Computed values

Q: What does HSE06+D3 give for In2Te2S3 (space group #12)?
A: The average distance from Te to its 3 nearest neighbors is 2.719 Å and the average distance from S to its 3 nearest neighbors is 2.595 Å.

Task: estimate the r2SCAN+D3(BJ) result for ZrSn2Te2Se4 (space group #8).
Answer: average distance from Te to its 3 nearest neighbors 2.923 Å

Task: estimate the r2SCAN+D3(BJ) result for NbSn2PtTe8 (space group #10).
Answer: average distance from Te to its 3 nearest neighbors 2.863 Å

Task: estimate the r2SCAN+D3(BJ) result for Sb2AsTeSe (space group C2/m).
Answer: average distance from Te to its 3 nearest neighbors 3.011 Å and average distance from Se to its 3 nearest neighbors 2.776 Å

Task: estimate the r2SCAN+D3(BJ) result for HfZrTiTe3Se3 (space group #8).
Answer: average distance from Te to its 3 nearest neighbors 2.845 Å and average distance from Se to its 3 nearest neighbors 2.643 Å

Q: What does r2SCAN+D3(BJ) give for W4Te7S (space group #6)?
A: The average distance from Te to its 3 nearest neighbors is 2.747 Å and the average distance from S to its 3 nearest neighbors is 2.550 Å.

Q: What does r2SCAN meta-GGA give for K2Cd2STeSe (space group Cm)?
A: The average distance from Te to its 3 nearest neighbors is 2.884 Å and the average distance from Se to its 3 nearest neighbors is 2.730 Å.

Q: What does r2SCAN+D3(BJ) give for Ta3Te2Se4 (space group #8)?
A: The average distance from Te to its 3 nearest neighbors is 2.815 Å and the average distance from Se to its 3 nearest neighbors is 2.599 Å.

Q: What does r2SCAN+rVV10 give for PtTa2Te6 (space group C2/m)?
A: The average distance from Te to its 3 nearest neighbors is 2.791 Å.

Q: What does r2SCAN meta-GGA give for RbSc5Te7Se (space group Cm)?
A: The average distance from Te to its 3 nearest neighbors is 2.925 Å and the average distance from Se to its 3 nearest neighbors is 2.710 Å.

Task: estimate the r2SCAN+D3(BJ) result for Mo2Re2S5TeSe2 (space group #6).
Answer: average distance from Te to its 3 nearest neighbors 2.718 Å and average distance from Se to its 3 nearest neighbors 2.547 Å

Task: estimate the r2SCAN meta-GGA result for Ba2Cu2Cr2Te5S (space group #6).
Answer: average distance from Te to its 3 nearest neighbors 2.717 Å and average distance from S to its 3 nearest neighbors 2.501 Å